Relaxed structures from a DFT study of these cases:
- a 2-atom Zn cluster on monolayer h-BN
- a single Zn adatom on monolayer h-BN
- a 3-atom Zn cluster on monolayer h-BN
- a 4-atom Zn cluster on monolayer h-BN
- a 5-atom Zn cluster on monolayer h-BN
- a 6-atom Zn cluster on monolayer h-BN

They can include metastable forms and reference structures, such as a clean host or a free molecule. Learned potentials proposed many of the starting structures, and made any amorphous part.

A slab (B25N25Zn5), relaxed in r2SCAN+rVV10:
55
Lattice="12.4975 0 0 6.2488 10.8232 0 0 0 18.5" pbc="T T F"
B 2.498 0.003 1.981
B 5 0.003 1.987
B 7.499 0.001 2.015
B 12.496 0.001 2.004
N 1.248 0.721 2.001
N 3.749 0.722 1.978
N 6.249 0.722 2.005
N 8.749 0.722 2.025
N 11.247 0.722 2.021
B 1.25 2.165 2.016
B 3.749 2.166 2.004
B 6.25 2.166 2.012
B 8.748 2.164 2.022
B 11.248 2.165 2.024
N 2.499 2.886 2.015
N 4.999 2.885 2.01
N 7.499 2.887 2.011
N 9.998 2.886 2.02
N 12.498 2.886 2.021
B 2.501 4.329 2.019
B 4.999 4.328 2.009
B 7.498 4.329 1.996
B 9.999 4.328 2.003
B 12.499 4.329 2.015
N 3.75 5.051 2.014
N 6.248 5.051 1.991
N 8.749 5.051 1.982
N 11.248 5.05 2
N 13.748 5.05 2.015
B 3.748 6.493 2.009
B 6.246 6.493 1.992
B 8.75 6.492 1.977
B 11.25 6.492 1.98
B 13.748 6.493 2.004
N 4.998 7.215 1.992
N 7.499 7.216 1.985
N 9.999 7.215 1.962
N 12.498 7.215 1.978
N 14.996 7.215 2.011
B 7.498 8.661 1.977
B 9.998 8.659 1.961
B 12.499 8.659 1.987
B 14.996 8.658 2.013
B 17.495 8.658 1.998
N 6.248 9.38 1.984
N 8.749 9.381 1.963
N 11.247 9.381 1.974
N 13.746 9.381 2.004
N 16.246 9.379 2.013
B 16.246 10.822 2.022
Zn 7.677 5.752 5.214
Zn 11.645 8.04 5.239
Zn 6.311 8.102 5.216
Zn 8.977 8.081 5.182
Zn 10.292 10.402 5.24

A slab (B25N25Zn5), relaxed in r2SCAN+rVV10:
55
Lattice="12.4975 0 0 6.2488 10.8232 0 0 0 18.5" pbc="T T F"
N 12.497 7.216 1.921
B 0.001 0 2.016
B 2.5 0 2.02
B 4.999 0 2.003
B 7.498 0.001 1.993
B 9.999 0.002 1.993
N 1.25 0.721 2.024
N 3.75 0.722 2.022
N 6.249 0.722 2.011
N 8.749 0.721 2.002
N 11.248 0.722 2.007
B 1.25 2.165 2.022
B 3.749 2.165 2.029
B 6.249 2.165 2.026
B 8.748 2.166 2.017
B 11.248 2.166 2.012
N 2.499 2.886 2.025
N 4.999 2.886 2.032
N 7.499 2.886 2.026
N 9.998 2.886 2.013
N 12.498 2.886 2.011
B 2.5 4.329 2.01
B 4.999 4.329 2.028
B 7.499 4.33 2.025
B 9.998 4.33 2.001
B 12.497 4.329 1.988
N 3.749 5.051 2.016
N 6.249 5.051 2.028
N 8.748 5.051 2.009
N 11.248 5.051 1.971
N 13.747 5.051 1.98
B 3.749 6.493 2
B 6.249 6.493 2.02
B 8.748 6.494 1.999
B 11.247 6.494 1.952
B 13.746 6.494 1.957
N 4.999 7.215 2.01
N 7.499 7.215 2.014
N 9.998 7.215 1.965
N 14.996 7.215 1.969
B 5.001 8.657 1.998
B 7.499 8.658 2.014
B 9.997 8.658 1.98
B 12.496 8.658 1.951
B 14.996 8.657 1.964
N 6.249 9.379 2.013
N 8.748 9.38 2.008
N 11.248 9.38 1.969
N 13.747 9.38 1.964
N 16.247 9.38 1.975
Zn 15.715 9.816 5.153
Zn 12.389 5.96 5.291
Zn 11.108 8.175 5.348
Zn 13.671 8.196 5.466
Zn 12.303 7.331 7.467

A slab (B25N25Zn5), relaxed in r2SCAN+rVV10:
55
Lattice="12.4975 0 0 6.2488 10.8232 0 0 0 18.5" pbc="T T F"
N 14.997 7.215 1.92
B 14.996 8.658 1.949
B 0.001 0.002 1.993
B 2.5 0 2.015
B 4.999 0 2.018
B 7.498 0 2.001
B 9.997 0 1.994
N 1.25 0.722 2.008
N 3.749 0.721 2.024
N 6.249 0.721 2.021
N 8.749 0.721 2.01
N 11.248 0.721 2.005
B 1.25 2.166 2.014
B 3.75 2.165 2.024
B 6.248 2.164 2.03
B 8.748 2.165 2.027
B 11.248 2.166 2.019
N 2.5 2.886 2.014
N 4.999 2.887 2.027
N 7.498 2.886 2.033
N 9.998 2.886 2.028
N 12.497 2.887 2.015
B 2.499 4.329 1.991
B 4.999 4.329 2.013
B 7.499 4.329 2.029
B 9.998 4.329 2.025
B 12.497 4.33 2.002
N 3.749 5.051 1.985
N 6.249 5.051 2.017
N 8.748 5.051 2.028
N 11.248 5.051 2.009
N 13.747 5.051 1.974
B 3.748 6.494 1.959
B 6.249 6.493 2.001
B 8.749 6.493 2.019
B 11.248 6.494 1.996
B 13.747 6.494 1.951
N 4.999 7.215 1.97
N 7.499 7.215 2.009
N 9.998 7.215 2.011
N 12.497 7.216 1.96
B 4.998 8.657 1.964
B 7.501 8.657 1.996
B 9.999 8.658 2.011
B 12.497 8.658 1.976
N 6.249 9.38 1.974
N 8.748 9.38 2.011
N 11.248 9.38 2.004
N 13.747 9.38 1.964
N 16.247 9.38 1.963
Zn 5.789 9.766 5.147
Zn 14.887 6.06 5.273
Zn 13.573 8.251 5.329
Zn 16.139 8.302 5.488
Zn 14.738 7.408 7.455

A slab (B25N25Zn5), relaxed in PBEsol:
55
Lattice="12.5185 0 0 6.2592 10.8413 0 0 0 18.5311" pbc="T T F"
B 2.502 0.003 1.984
B 5.009 0.003 1.991
B 7.512 0.001 2.018
B 12.517 0.001 2.008
N 1.251 0.723 2.004
N 3.755 0.723 1.981
N 6.259 0.723 2.008
N 8.764 0.723 2.028
N 11.266 0.723 2.024
B 1.252 2.169 2.019
B 3.756 2.17 2.007
B 6.26 2.169 2.015
B 8.763 2.168 2.025
B 11.267 2.168 2.027
N 2.504 2.891 2.019
N 5.008 2.89 2.013
N 7.512 2.892 2.014
N 10.015 2.891 2.023
N 12.519 2.891 2.025
B 2.505 4.336 2.023
B 5.007 4.335 2.012
B 7.511 4.336 2
B 10.016 4.335 2.006
B 12.52 4.336 2.019
N 3.757 5.059 2.017
N 6.259 5.06 1.994
N 8.763 5.059 1.986
N 11.267 5.059 2.003
N 13.771 5.059 2.018
B 3.754 6.504 2.013
B 6.257 6.504 1.995
B 8.764 6.503 1.98
B 11.269 6.502 1.984
B 13.771 6.503 2.007
N 5.007 7.227 1.995
N 7.511 7.228 1.989
N 10.016 7.228 1.966
N 12.519 7.228 1.981
N 15.022 7.227 2.014
B 7.51 8.675 1.981
B 10.015 8.673 1.964
B 12.521 8.673 1.991
B 15.021 8.673 2.016
B 17.524 8.673 2.001
N 6.259 9.396 1.987
N 8.763 9.397 1.966
N 11.266 9.396 1.978
N 13.77 9.396 2.008
N 16.273 9.395 2.016
B 16.274 10.84 2.026
Zn 7.69 5.762 5.223
Zn 6.322 8.116 5.225
Zn 8.992 8.094 5.191
Zn 11.665 8.053 5.248
Zn 10.309 10.42 5.249

A slab (B25N25Zn5), relaxed in rev-vdW-DF2:
55
Lattice="12.5465 0 0 6.2732 10.8656 0 0 0 18.5725" pbc="T T F"
B 0 0.001 2.01
B 2.509 0.001 1.99
B 5.019 0.001 1.995
B 7.528 0 2.019
B 10.037 0.001 2.027
N 1.255 0.725 2.008
N 3.764 0.725 1.99
N 6.273 0.724 2.011
N 8.782 0.724 2.03
N 11.292 0.724 2.026
B 1.255 2.174 2.022
B 3.764 2.174 2.011
B 6.273 2.173 2.018
B 8.782 2.173 2.027
B 11.292 2.173 2.029
N 2.509 2.898 2.022
N 5.018 2.898 2.017
N 7.527 2.897 2.018
N 10.037 2.897 2.026
N 12.547 2.898 2.028
B 2.509 4.347 2.026
B 5.018 4.346 2.016
B 7.528 4.345 2.005
B 10.038 4.346 2.01
B 12.547 4.346 2.022
N 3.764 5.071 2.022
N 6.273 5.07 2.002
N 8.782 5.07 1.994
N 11.292 5.071 2.008
N 13.801 5.071 2.022
B 3.764 6.519 2.015
B 6.272 6.518 1.997
B 8.783 6.518 1.985
B 11.293 6.519 1.99
B 13.802 6.519 2.011
N 5.019 7.244 2.001
N 7.528 7.244 1.992
N 10.037 7.244 1.976
N 12.547 7.243 1.99
N 15.056 7.244 2.016
B 5.018 8.693 2.004
B 7.527 8.693 1.984
B 10.038 8.693 1.974
B 12.548 8.692 1.995
B 15.057 8.692 2.017
N 6.273 9.417 1.993
N 8.783 9.417 1.976
N 11.292 9.416 1.986
N 13.801 9.416 2.012
N 16.311 9.417 2.018
Zn 9.006 8.184 5.312
Zn 7.699 5.633 5.394
Zn 11.874 8.027 5.409
Zn 6.139 8.126 5.393
Zn 10.503 10.637 5.41

A slab (B25N25Zn5), relaxed in PBEsol:
55
Lattice="12.5185 0 0 6.2592 10.8413 0 0 0 18.5311" pbc="T T F"
N 12.518 7.228 1.924
B 0.001 0 2.019
B 2.504 0 2.023
B 5.007 0 2.006
B 7.51 0.001 1.997
B 10.016 0.002 1.996
N 1.252 0.723 2.028
N 3.756 0.723 2.026
N 6.259 0.723 2.014
N 8.763 0.723 2.005
N 11.267 0.723 2.01
B 1.252 2.168 2.025
B 3.756 2.168 2.033
B 6.259 2.169 2.03
B 8.763 2.17 2.02
B 11.267 2.169 2.016
N 2.504 2.891 2.028
N 5.008 2.891 2.035
N 7.512 2.891 2.03
N 10.015 2.891 2.016
N 12.519 2.891 2.014
B 2.504 4.337 2.013
B 5.007 4.337 2.032
B 7.511 4.337 2.028
B 10.014 4.337 2.004
B 12.518 4.336 1.991
N 3.755 5.06 2.019
N 6.259 5.059 2.031
N 8.763 5.059 2.013
N 11.267 5.06 1.975
N 13.77 5.06 1.984
B 3.755 6.504 2.003
B 6.26 6.504 2.024
B 8.763 6.504 2.002
B 11.266 6.505 1.955
B 13.769 6.505 1.96
N 5.007 7.228 2.013
N 7.511 7.227 2.017
N 10.014 7.228 1.968
N 15.022 7.228 1.972
B 5.009 8.672 2.001
B 7.512 8.672 2.017
B 10.014 8.673 1.984
B 12.517 8.672 1.955
B 15.021 8.672 1.968
N 6.259 9.395 2.016
N 8.763 9.396 2.011
N 11.267 9.396 1.972
N 13.771 9.396 1.968
N 16.274 9.396 1.978
Zn 15.741 9.832 5.162
Zn 12.409 5.97 5.3
Zn 11.127 8.188 5.357
Zn 13.693 8.21 5.475
Zn 12.323 7.344 7.48

A slab (B25N25Zn5), relaxed in rev-vdW-DF2:
55
Lattice="12.5465 0 0 6.2732 10.8656 0 0 0 18.5725" pbc="T T F"
B 0.001 0 2.021
B 2.51 0 2.022
B 5.019 0 2.007
B 7.527 0 2
B 10.038 0.001 2.002
N 1.255 0.724 2.028
N 3.764 0.724 2.025
N 6.273 0.724 2.015
N 8.782 0.724 2.007
N 11.293 0.724 2.013
B 1.255 2.173 2.026
B 3.764 2.173 2.033
B 6.274 2.174 2.03
B 8.783 2.174 2.02
B 11.292 2.174 2.016
N 2.509 2.898 2.029
N 5.019 2.897 2.036
N 7.529 2.897 2.03
N 10.037 2.898 2.017
N 12.547 2.897 2.015
B 2.509 4.346 2.017
B 5.018 4.346 2.034
B 7.528 4.346 2.029
B 10.037 4.347 2.007
B 12.546 4.346 1.996
N 3.764 5.071 2.023
N 6.273 5.07 2.034
N 8.783 5.071 2.015
N 11.292 5.071 1.983
N 13.801 5.071 1.992
B 3.764 6.519 2.01
B 6.273 6.519 2.026
B 8.782 6.519 2.005
B 11.291 6.519 1.967
B 13.8 6.519 1.974
N 5.018 7.244 2.018
N 7.528 7.243 2.019
N 10.037 7.244 1.977
N 12.546 7.244 1.951
N 15.055 7.244 1.985
B 5.019 8.692 2.008
B 7.528 8.692 2.018
B 10.037 8.693 1.987
B 12.546 8.692 1.967
B 15.056 8.692 1.981
N 6.273 9.416 2.019
N 8.783 9.417 2.01
N 11.292 9.417 1.978
N 13.801 9.417 1.978
N 16.31 9.417 1.991
Zn 12.501 5.883 5.408
Zn 11.012 8.15 5.416
Zn 15.899 10.126 5.394
Zn 13.709 8.31 5.522
Zn 12.336 7.387 7.665

A slab (B25N25Zn6), relaxed in r2SCAN+rVV10:
56
Lattice="12.4975 0 0 6.2488 10.8232 0 0 0 18.5" pbc="T T F"
B 0.002 -0.001 1.972
B 4.998 0 2.03
B 7.496 0 1.999
B 9.997 0.001 1.957
N 1.25 0.722 1.996
N 3.748 0.722 2.029
N 6.248 0.722 2.022
N 8.748 0.721 1.967
N 11.249 0.72 1.957
B 3.749 2.166 2.034
B 6.248 2.165 2.025
B 8.747 2.167 1.976
B 11.245 2.167 1.962
B 13.745 2.168 1.998
N 2.497 2.886 2.019
N 4.998 2.887 2.036
N 7.498 2.886 2.003
N 9.997 2.888 1.961
N 12.495 2.886 1.974
B 4.999 4.33 2.028
B 7.498 4.329 2.008
B 9.996 4.331 1.992
B 12.496 4.33 2.003
B 14.996 4.33 2.025
N 11.246 5.05 2.006
N 3.748 5.051 2.024
N 6.249 5.052 2.01
N 8.746 5.051 2.001
N 13.746 5.051 2.02
B 6.252 6.493 1.99
B 8.752 6.494 2.002
B 11.249 6.493 2.018
B 13.746 6.493 2.02
B 16.244 6.492 2.003
N 4.999 7.214 1.976
N 7.501 7.214 1.98
N 10.001 7.216 2.012
N 12.498 7.216 2.022
N 14.997 7.216 2.004
B 5 8.656 1.966
B 7.503 8.655 1.984
B 10.001 8.658 2.015
B 12.499 8.658 2.021
B 14.995 8.657 1.991
N 6.25 9.378 1.971
N 8.75 9.378 1.994
N 11.25 9.38 2.024
N 13.749 9.381 2.002
N 16.248 9.38 1.965
B 8.751 10.82 2.011
Zn 9.023 1.142 5.214
Zn 1.653 1.196 5.232
Zn 11.58 1.422 5.191
Zn 5.369 7.543 5.227
Zn 16.333 9.634 5.199
Zn 6.721 9.741 5.207

A slab (B25N25Zn6), relaxed in r2SCAN+rVV10:
56
Lattice="12.4975 0 0 6.2488 10.8232 0 0 0 18.5" pbc="T T F"
B -0.001 0.001 2.018
B 7.499 0.001 2.018
B 9.998 0.004 2.016
N 1.25 0.721 2.014
N 3.749 0.72 1.999
N 6.249 0.721 2.012
N 8.748 0.723 2.022
N 11.248 0.723 2.025
B 1.248 2.163 2.004
B 3.75 2.161 1.979
B 6.25 2.162 1.996
B 8.749 2.166 2.022
B 11.248 2.166 2.029
N 2.5 2.885 1.972
N 4.999 2.885 1.967
N 7.497 2.886 2.001
N 9.998 2.887 2.027
N 12.498 2.886 2.018
B 4.999 4.327 1.97
B 7.501 4.327 1.993
B 9.999 4.329 2.017
B 12.497 4.328 2.012
B 14.994 4.327 1.973
N 13.748 5.05 1.986
N 3.749 5.05 1.963
N 6.249 5.051 1.981
N 8.748 5.051 1.994
N 11.248 5.051 2.018
B 6.25 6.496 1.976
B 8.75 6.495 1.993
B 11.248 6.494 2.017
B 13.746 6.493 1.993
B 16.245 6.495 1.969
N 4.998 7.216 1.976
N 7.499 7.216 1.974
N 9.998 7.215 2.009
N 12.499 7.214 2.012
N 14.997 7.217 1.974
B 7.498 8.66 1.999
B 9.999 8.659 2.017
B 12.498 8.657 2.017
B 14.996 8.662 1.99
B 17.496 8.663 1.99
N 6.248 9.38 2.001
N 8.748 9.379 2.012
N 11.249 9.379 2.021
N 13.747 9.381 2.007
N 16.246 9.383 1.988
B 8.747 10.822 2.012
B 11.248 10.822 2.014
Zn 3.335 3.05 5.227
Zn 5.66 4.136 5.214
Zn 15.543 5.587 5.208
Zn 7.69 5.695 5.216
Zn 5.536 7.069 5.197
Zn 15.721 8.151 5.232

A slab (B25N25Zn6), relaxed in r2SCAN+rVV10:
56
Lattice="12.4975 0 0 6.2488 10.8232 0 0 0 18.5" pbc="T T F"
B 0 0.002 2.005
B 2.499 0 2.007
B 4.999 0 2.01
B 7.499 0 2.008
B 9.998 0.001 2.006
N 1.25 0.722 2.007
N 3.749 0.721 2.004
N 6.249 0.721 2.004
N 8.748 0.722 2.007
N 11.248 0.721 2.014
B 1.249 2.164 2.006
B 3.748 2.163 1.992
B 6.25 2.163 1.992
B 8.749 2.164 2.004
B 11.248 2.165 2.02
N 2.499 2.885 1.987
N 4.999 2.885 1.98
N 7.499 2.885 1.984
N 9.998 2.886 2.013
N 12.498 2.886 2.015
B 4.999 4.327 1.998
B 7.502 4.327 1.99
B 9.999 4.329 2.004
B 12.496 4.329 2.006
B 14.994 4.328 1.994
N 3.749 5.05 2.004
N 6.249 5.051 2
N 8.749 5.051 1.984
N 11.248 5.051 2.007
N 13.746 5.051 1.989
B 6.251 6.495 1.997
B 8.75 6.494 1.991
B 11.248 6.494 2.008
B 13.745 6.494 1.995
B 16.244 6.495 2
N 4.999 7.216 2.003
N 7.5 7.216 1.979
N 9.998 7.215 2.003
N 12.497 7.215 2.006
N 14.996 7.216 1.984
B 7.5 8.66 1.992
B 9.998 8.659 2.01
B 12.497 8.659 2.011
B 14.995 8.66 1.994
B 17.497 8.662 1.993
N 6.249 9.381 1.986
N 8.748 9.38 2.003
N 11.248 9.38 2.015
N 13.747 9.38 2.005
N 16.246 9.38 1.988
Zn 5.022 4.077 5.203
Zn 7.585 4.288 5.214
Zn 14.957 4.286 5.215
Zn 6.478 6.608 5.203
Zn 16.054 6.61 5.205
Zn 17.517 8.726 5.215

A slab (B25N25Zn6), relaxed in r2SCAN+rVV10:
56
Lattice="12.4975 0 0 6.2488 10.8232 0 0 0 18.5" pbc="T T F"
B 2.499 0.004 1.99
B 5 0.002 1.984
B 7.499 0 2.011
B 9.998 0 2.023
B 12.496 0.002 2.007
N 1.249 0.723 1.997
N 3.749 0.723 1.982
N 6.249 0.721 2.001
N 8.748 0.721 2.021
N 11.248 0.722 2.019
B 3.749 2.167 2.006
B 6.249 2.164 2.007
B 8.748 2.164 2.013
B 11.248 2.165 2.017
B 13.746 2.167 2.015
N 2.499 2.886 2.02
N 4.999 2.886 2.008
N 7.499 2.886 2.003
N 9.998 2.886 2.006
N 12.497 2.887 2.015
B 2.5 4.329 2.025
B 4.998 4.328 2.009
B 7.497 4.327 1.989
B 9.998 4.327 1.985
B 12.499 4.329 2.005
N 8.748 5.05 1.97
N 11.247 5.05 1.976
N 3.75 5.05 2.021
N 6.248 5.051 1.988
N 13.748 5.051 2.015
B 3.748 6.493 2.016
B 6.246 6.493 1.996
B 8.748 6.492 1.981
B 11.251 6.492 1.971
B 13.749 6.493 2.003
N 4.998 7.215 2.001
N 7.498 7.215 1.995
N 9.999 7.215 1.975
N 12.499 7.215 1.973
N 14.997 7.215 2.014
B 4.998 8.659 2.009
B 7.497 8.66 1.997
B 10 8.66 1.977
B 12.5 8.659 1.981
B 14.997 8.658 2.015
N 6.249 9.381 1.996
N 8.749 9.382 1.99
N 11.249 9.381 1.964
N 13.747 9.379 2.003
N 16.247 9.379 2.019
Zn 2.716 0.012 5.218
Zn 8.952 6.185 5.195
Zn 6.39 6.403 5.217
Zn 11.518 6.38 5.212
Zn 7.486 8.73 5.204
Zn 10.417 8.709 5.197

A slab (B25N25Zn6), relaxed in r2SCAN+rVV10:
56
Lattice="12.4975 0 0 6.2488 10.8232 0 0 0 18.5" pbc="T T F"
N 6.248 5.05 1.923
B 6.25 6.493 1.95
B -0.001 0 2.026
B 2.5 0 2.032
B 5 0 2.029
B 7.499 0.001 2.021
B 9.998 0.001 2.017
N 1.25 0.72 2.031
N 3.75 0.722 2.029
N 6.249 0.722 2.019
N 8.749 0.723 2.02
N 11.247 0.722 2.027
B 1.25 2.163 2.022
B 3.749 2.164 2.007
B 6.25 2.165 1.994
B 8.749 2.166 2.009
B 11.248 2.165 2.026
N 2.499 2.886 2.004
N 4.999 2.885 1.978
N 7.499 2.887 1.98
N 9.999 2.886 2.015
N 12.498 2.887 2.022
B 2.5 4.328 1.979
B 5 4.327 1.951
B 7.499 4.33 1.961
B 9.998 4.329 2.005
B 12.496 4.329 2.008
N 3.75 5.051 1.953
N 8.748 5.051 1.977
N 11.247 5.051 2.012
N 13.747 5.05 1.983
B 3.749 6.494 1.955
B 8.749 6.494 1.989
B 11.247 6.494 2.015
B 13.745 6.494 1.989
N 4.999 7.215 1.953
N 7.498 7.216 1.975
N 9.998 7.215 2.014
N 12.497 7.215 2.011
N 14.996 7.215 1.975
B 4.999 8.659 1.986
B 7.498 8.659 2.006
B 9.998 8.659 2.027
B 12.497 8.659 2.022
B 14.996 8.66 1.996
N 6.248 9.38 2.008
N 8.748 9.38 2.027
N 11.248 9.38 2.033
N 13.747 9.381 2.016
N 16.247 9.38 1.995
Zn 14.724 5.57 5.205
Zn 16.076 8.028 5.229
Zn 6.336 3.624 5.336
Zn 7.397 6.001 5.31
Zn 4.817 5.727 5.397
Zn 6.218 5.132 7.442

A slab (B25N25Zn6), relaxed in r2SCAN+rVV10:
56
Lattice="12.4975 0 0 6.2488 10.8232 0 0 0 18.5" pbc="T T F"
N 2.499 2.885 1.928
B 2.501 4.327 1.936
N 13.748 5.05 1.948
N 3.749 5.051 1.938
B 0 0 2.016
B 2.5 -0.001 2.003
B 4.999 0 2.006
B 7.499 0.001 2.015
B 9.998 0.002 2.02
N 1.25 0.72 1.995
N 3.749 0.721 1.99
N 6.249 0.722 2.011
N 8.748 0.722 2.026
N 11.248 0.722 2.021
B 1.25 2.163 1.973
B 3.748 2.163 1.96
B 6.25 2.164 2.003
B 8.749 2.166 2.032
B 11.248 2.165 2.019
N 4.999 2.886 1.968
N 7.498 2.886 2.025
N 9.998 2.887 2.033
N 12.499 2.886 1.995
B 5 4.33 1.969
B 7.499 4.329 2.025
B 9.998 4.33 2.029
B 12.497 4.328 1.984
N 6.248 5.051 2.004
N 8.748 5.051 2.034
N 11.249 5.051 2.009
B 3.751 6.493 1.971
B 6.249 6.494 2.015
B 8.748 6.494 2.031
B 11.247 6.494 2.001
B 13.746 6.493 1.965
N 4.998 7.215 2.002
N 7.498 7.215 2.031
N 9.998 7.215 2.021
N 12.498 7.216 1.972
N 14.997 7.215 1.975
B 4.999 8.659 2.012
B 7.499 8.658 2.027
B 9.998 8.659 2.019
B 12.497 8.659 1.996
B 14.997 8.661 1.992
N 6.249 9.379 2.023
N 8.748 9.379 2.022
N 11.248 9.38 2.01
N 13.747 9.38 1.997
N 16.247 9.381 2.002
Zn 4.33 3.206 5.228
Zn 13.365 6.46 5.244
Zn 15.406 8.077 5.163
Zn 14.371 3.91 5.369
Zn 3.932 5.716 5.583
Zn 3.321 4.022 7.445

A slab (B25N25Zn6), relaxed in PBEsol:
56
Lattice="12.5185 0 0 6.2592 10.8413 0 0 0 18.5311" pbc="T T F"
B 0 0.001 2.003
B 2.503 0 2.002
B 5.008 0 2.004
B 7.511 0 2.002
B 10.015 0.002 2.004
N 1.251 0.723 2.002
N 3.755 0.722 2
N 6.26 0.722 2
N 8.763 0.723 2.003
N 11.267 0.723 2.01
B 1.25 2.167 2.003
B 3.755 2.166 1.996
B 6.26 2.166 1.995
B 8.764 2.167 2.002
B 11.266 2.168 2.014
N 2.503 2.89 1.993
N 5.008 2.889 1.991
N 7.512 2.89 1.991
N 10.015 2.891 2.009
N 12.518 2.891 2.01
B 5.007 4.334 2.022
B 7.514 4.335 2.007
B 10.016 4.336 2.002
B 12.517 4.336 2.004
B 15.019 4.335 2.01
N 3.755 5.059 2.026
N 6.26 5.059 2.024
N 8.764 5.059 1.991
N 11.267 5.059 2.003
N 13.769 5.059 1.994
B 6.262 6.506 2.022
B 8.765 6.505 1.994
B 11.267 6.504 2.002
B 13.768 6.505 1.998
B 16.271 6.506 2.024
N 5.007 7.228 2.026
N 7.513 7.228 1.99
N 10.015 7.228 1.999
N 12.518 7.228 2.002
N 15.02 7.229 1.994
B 7.513 8.675 1.995
B 10.015 8.673 2.003
B 12.518 8.673 2.005
B 15.021 8.675 1.997
B 17.526 8.677 2.009
N 6.26 9.397 1.992
N 8.763 9.396 1.999
N 11.266 9.396 2.007
N 13.77 9.396 2.001
N 16.273 9.397 1.994
Zn 5.024 4.089 5.218
Zn 7.591 4.297 5.218
Zn 14.976 4.295 5.219
Zn 6.48 6.62 5.218
Zn 16.077 6.622 5.219
Zn 17.54 8.742 5.219

A slab (B25N25Zn6), relaxed in rev-vdW-DF2:
56
Lattice="12.5465 0 0 6.2732 10.8656 0 0 0 18.5725" pbc="T T F"
B 0 0.001 2.009
B 2.509 0 2.013
B 5.019 0 2.016
B 7.528 0 2.013
B 10.037 0.001 2.009
N 1.254 0.724 2.011
N 3.764 0.724 2.011
N 6.273 0.724 2.011
N 8.783 0.724 2.011
N 11.292 0.724 2.015
B 1.254 2.173 2.009
B 3.763 2.172 2.002
B 6.274 2.172 2.002
B 8.784 2.173 2.009
B 11.292 2.173 2.019
N 2.509 2.897 1.997
N 5.019 2.897 1.997
N 7.528 2.897 1.998
N 10.037 2.898 2.015
N 12.547 2.898 2.015
B 5.019 4.345 2.009
B 7.53 4.345 2.002
B 10.038 4.346 2.009
B 12.546 4.346 2.009
B 15.054 4.345 2.002
N 3.764 5.07 2.013
N 6.274 5.071 2.013
N 8.783 5.071 1.998
N 11.292 5.071 2.011
N 13.801 5.071 1.997
B 6.275 6.52 2.009
B 8.784 6.519 2.002
B 11.292 6.519 2.013
B 13.8 6.52 2.002
B 16.309 6.52 2.009
N 5.019 7.244 2.013
N 7.529 7.244 1.997
N 10.037 7.244 2.011
N 12.546 7.244 2.011
N 15.055 7.244 1.997
B 5.019 8.695 2.002
B 7.529 8.694 2.002
B 10.037 8.693 2.016
B 12.546 8.693 2.016
B 15.055 8.694 2.002
N 6.274 9.417 1.997
N 8.783 9.417 2.011
N 11.292 9.417 2.02
N 13.801 9.417 2.011
N 16.31 9.417 1.998
Zn 5.018 4.014 5.347
Zn 6.557 6.686 5.346
Zn 16.019 6.687 5.346
Zn 7.764 4.212 5.376
Zn 14.818 4.21 5.376
Zn 17.563 8.967 5.376

A slab (B25N25Zn6), relaxed in PBEsol:
56
Lattice="12.5185 0 0 6.2592 10.8413 0 0 0 18.5311" pbc="T T F"
N 2.504 2.891 1.945
B 0.001 0.001 2.015
B 2.503 0.001 2.003
B 5.007 0 2.005
B 7.511 0 2.015
B 10.015 0 2.019
N 1.252 0.725 1.998
N 3.756 0.723 1.993
N 6.26 0.722 2.009
N 8.764 0.722 2.022
N 11.266 0.722 2.019
B 1.251 2.169 1.981
B 3.755 2.168 1.971
B 6.261 2.167 2.002
B 8.763 2.167 2.026
B 11.266 2.167 2.018
N 5.009 2.89 1.975
N 7.512 2.891 2.019
N 10.015 2.89 2.028
N 12.517 2.892 1.999
B 2.504 4.336 1.957
B 5.009 4.337 1.979
B 7.511 4.336 2.019
B 10.014 4.335 2.025
B 12.517 4.337 1.992
N 3.757 5.059 1.954
N 6.26 5.059 2.004
N 8.763 5.059 2.028
N 11.266 5.059 2.01
N 13.77 5.059 1.967
B 3.757 6.503 1.987
B 6.261 6.504 2.013
B 8.762 6.504 2.026
B 11.264 6.504 2.004
B 13.768 6.505 1.987
N 5.008 7.227 2.007
N 7.512 7.229 2.026
N 10.014 7.228 2.018
N 12.516 7.228 1.983
N 15.022 7.226 1.994
B 5.009 8.673 2.016
B 7.511 8.674 2.023
B 10.014 8.673 2.016
B 12.517 8.674 2
B 15.021 8.674 2.01
N 6.259 9.397 2.022
N 8.763 9.397 2.018
N 11.266 9.396 2.009
N 13.77 9.396 2.005
N 16.275 9.395 2.01
Zn 15.445 8.157 5.175
Zn 4.338 3.289 5.31
Zn 13.397 6.541 5.289
Zn 14.394 3.993 5.457
Zn 3.936 5.803 5.683
Zn 3.332 4.087 7.537

A slab (B25N25Zn6), relaxed in rev-vdW-DF2:
56
Lattice="12.5465 0 0 6.2732 10.8656 0 0 0 18.5725" pbc="T T F"
B 0 0 2.028
B 2.51 -0.001 2.022
B 5.019 0 2.013
B 7.528 0.001 2.013
B 10.038 0.003 2.016
N 1.255 0.724 2.021
N 3.764 0.724 2.006
N 6.273 0.724 2.011
N 8.783 0.725 2.023
N 11.293 0.726 2.028
B 1.255 2.172 2.004
B 3.763 2.172 1.98
B 6.274 2.173 2.002
B 8.782 2.174 2.031
B 11.291 2.174 2.031
N 2.509 2.897 1.969
N 5.018 2.897 1.971
N 7.527 2.898 2.02
N 10.037 2.898 2.037
N 12.547 2.897 2.017
B 2.509 4.345 1.964
B 5.018 4.346 1.972
B 7.527 4.346 2.02
B 10.037 4.347 2.034
B 12.546 4.345 2.005
N 3.763 5.071 1.951
N 6.272 5.071 1.999
N 8.782 5.07 2.034
N 11.292 5.071 2.021
N 13.801 5.07 1.977
B 3.764 6.519 1.977
B 6.273 6.519 2.011
B 8.783 6.519 2.034
B 11.292 6.519 2.012
B 13.801 6.518 1.981
N 5.018 7.244 1.998
N 7.527 7.243 2.033
N 10.037 7.243 2.028
N 12.547 7.244 1.988
N 15.056 7.245 1.983
B 5.019 8.693 2.006
B 7.528 8.692 2.033
B 10.038 8.692 2.028
B 12.546 8.693 2.001
B 15.056 8.694 1.99
N 6.273 9.416 2.026
N 8.783 9.416 2.033
N 11.292 9.416 2.016
N 13.802 9.417 1.999
N 16.311 9.419 1.994
Zn 4.597 3.571 5.344
Zn 13.409 7.295 5.41
Zn 15.859 8.872 5.362
Zn 14.591 4.432 5.47
Zn 4.172 6.22 5.623
Zn 3.602 4.522 7.643
